Within r2SCAN, orthorhombic CdHgOSe(100) surface (Pca2_1) (film thickness 10.0 Å) is found to have a calculated E_gap of 0.67 eV.
A neutral Pd vacancy (5-fold site) in La2Pd3InSn4 (P-4m2) (30-atom cell) was studied in PBEsol, where its density of states N(E) averaged over approximately E_F ± 0.4 eV equals 0.458 states/eV per atom.
orthorhombic Al2As4In3Sb(100) surface (Imm2) (film thickness 8.5 Å) was studied in HSE06, where its mean NN distance equals 2.544 Å, its vertical distance between the film's topmost and bottommost nuclei equals 7.618 Å and its min. internuclear distance equals 2.432 Å.
Within PBEsol, monoclinic AgCo4Nb2Ti (C2/m) is found to have a lattice parameter a of 7.329 Å, a unit-cell edge length b of 4.230 Å, a unit-cell parameter c of 7.302 Å, a ρ_calc of 8.987 g/cc, a mean NN distance of 2.479 Å and a mean nearest-neighbour (NN) distance of titanium for a coordination number of 8 of 2.498 Å.
A Hg_S^{0} center (site 1 of 4) in monoclinic Hg2S4Se3Zn5 (Cm) (42-atom supercell, elemental reference states) was studied in HSE06 (remark: doubtful: it includes the strain energy of another functional's geometry), where its formation energy equals 4.75 eV.
Within MGGAC, tetragonal Ni2Sb2Sr(100) surface (P4/nmm) (film thickness 8.9 Å) is found to have a density of states N(E) averaged over approximately E_F ± 0.2 eV of 0.589 states/eV per atom.
The (11-20) surface of RbNiInCl6 (P312) (6.3 Å film) was studied in HSE06, where its ionization potential equals 7.99 eV.
Within OFR2, hexagonal Mo3Ru4W (P-6m2) (remark: doubtful: it includes the strain energy of another functional's geometry) is found to have a ΔE_f of 0.09 eV/atom.
Within r2SCAN+rVV10, a Mo_Sn center in hexagonal Cu3Sn (P6_3/mmc) (1 out of 6) is found to have a substitution energy of 2.24 eV.
A Cd_Mo center in cubic perovskite BaMoO3 (1 out of 8) was studied in r2SCAN (remark: doubtful), where its substitution energy equals 1.91 eV.
Within vdW-DF3-opt2, Hf2AlC MAX phase (P63/mmc) is found to have a calculated E_gap of 0.00 eV.
Within PET-MAD-S 1.6 (machine-learned potential), a neutral Pt vacancy (site 3 of 5) in RhPt12In3 (P4/mmm) (32-atom cell, from the pure elements) is found to have a formation energy of 1.05 eV.
A Si_Mn^{0} center in orthorhombic MnSiY (Pnma) (24-atom supercell, elemental reference states) was studied in PBEsol, where its formation energy equals -0.33 eV.
The (001) surface of IrSbTe (P213) (9.6 Å film) was studied in PBEsol, where its ionization potential equals 4.77 eV.
Within LDA, rhombohedral tantalum ditelluride (R3m) is found to have a density of states N(E) averaged over approximately E_F ± 0.2 eV of 0.926 states/eV per atom and a mean Fermi velocity ⟨v_F⟩ of 2.612 10⁵ m/s.
A two-dimensional (2D) nanosheet of monoclinic Pt2Se8SnTi (Cm) (2 monolayers) was studied in r2SCAN+D3(BJ), where its E_vac − E_CBM equals 4.95 eV.
Within r2SCAN, triclinic As3Ru4S4Sb (P1) is found to have a mean atomic volume of 16.9 Å³ per atom.
Within r2SCAN, tetragonal As2LaPd7(100) surface (I4/mmm) (film thickness 4.1 Å) is found to have a mean NN distance of 2.546 Å, a vertical distance between the film's topmost and bottommost nuclei of 2.753 Å and a min. internuclear distance of 2.445 Å.
Within PBEsol, tetragonal AuCuSn(100) surface (I4/mmm) (film thickness 6.1 Å) (remark: doubtful) is found to have a density of states N(E) averaged over approximately E_F ± 0.2 eV of 0.364 states/eV per atom.
triclinic Mo2N4Na8O3S (P1) was studied in PBEsol, where its ΔE_f equals -1.02 eV/atom.
Within PBEsol, tetragonal CuRh3Sc4 (P4/mmm) is found to have a ΔE_f of -0.81 eV/atom.
A Si_In center in monoclinic Ag2In2SeTe3 (C2) (1 out of 8) was studied in HSE06, where its calculated maximum gap around the Fermi energy equals 0.752 eV and its calculated energy separation between the highest filled and lowest empty states equals 0.000 eV.
Within HSE06, an Ag_Pd center in orthorhombic lead palladium oxide (Imma) (1 out of 8) is found to have a density of states N(E) averaged over approximately E_F ± 0.4 eV of 0.165 states/eV per atom.
Within HSE06, monoclinic Cu3Pd8(001) surface (C2/m) (film thickness 9.4 Å) (remark: doubtful: it includes the strain energy of another functional's geometry) is found to have an E_surf of 1.61 J m-2.